Within r2SCAN+rVV10, Mo$_{2}$SbTe$_{3}$ (P-3m1, #164) is found to have a volume of 24.2 A^3/atom. Within HSE06+D3, LaFCl$_{2}$ (R3m, #160) (uniaxially strained by +0.5% along [1-100]) is found to have a volume of 24.5 A^3/atom. Hf$_{2}$ZrN$_{2}$ (R3m, #160) (at p = 5 GPa) was studied in DFT-LDA, where its electronic density of states near the Fermi level (within about 0.2 eV) equals 0.451 states/eV per atom. Within GGA-PBEsol, a sheet of Ge3S4Se2 (on the lattice of Sn3S4Se2) is found to have an ionization energy of 6.37 eV.